When W at the Σ5 (210)[001] symmetric tilt grain boundary in fcc Cu (one solute atom per 0.86 nm²) is calculated with DFT-PBEsol (remark: the same calculation in r2SCAN missed its lab check), the segregation energy from a substitutional site in bulk Cu (negative if bound) (most stable site) is -0.34 eV.